DFT results

Q: What does PBEsol, with HSE06's band energies give for InSe (R3m, rhombohedral) (remark: not converged)?
A: The electron transport relaxation time τe is 110 fs, the electron mobility along the highest-mobility axis (full matrix elements) is 2400 cm²/(V s), the μe ⊥ c is 1200 cm²/(V s), the electron weighted mobility μw (mobility × DOS mass^(3/2)) is 66 cm²/(V s) and the μe ∥ c in a uniaxial crystal is 2400 cm²/(V s).

Task: estimate the PBEsol, with HSE06's band energies result for TlDySe2 (R-3m, rhombohedral).
Answer: electron transport relaxation time τe 10 fs, electron mobility along the highest-mobility axis (full matrix elements) 22 cm²/(V s), abs(S) at ne = 10¹⁸ cm⁻³ (same model) 570 μV K⁻¹, n-type density-of-states effective mass from HSE06 bands 2.74 m₀, μe ⊥ c (tetragonal, trigonal or hexagonal) 22 cm²/(V s) and electron weighted mobility μw (mobility × DOS mass^(3/2)) 99 cm²/(V s)